DFT results

Task: estimate the OFR2 result for Al5Ga in #187.
Answer: electronic DOS in a window of about ±0.2 eV centered on the Fermi energy 0.368 states/eV per atom

Task: estimate the r²SCAN-L result for Si3C in C2/m (-1.5% biaxial strain in the (001) plane).
Answer: electronic DOS in a window of about ±0.2 eV centered on the Fermi energy 0.247 states/eV per atom